AgTlSe (Pnma, #62), (010) surface plane, 9.2 Å thick film
functional: DFT (PBEsol)
valence band maximum below the vacuum level: 4.85 eV

W2Mo2SeTe7 (Pm)
functional: DFT (PBE)
remark: doubtful
electron effective mass m*: 0.47 mₑ

PtPdSi2 (Pmc21, #26), (010) surface plane, 6.1 Å thick film
functional: DFT (PBE)
avg. NN distance r_NN: 2.389 Å
separation of the film's two opposite outermost atomic planes: 4.777 Å
separation of the closest pair of atoms: 2.356 Å

PdNb2S6 (C2/m, #12)
functional: r2SCAN+D3(BJ)
V/N: 19.2 A^3/atom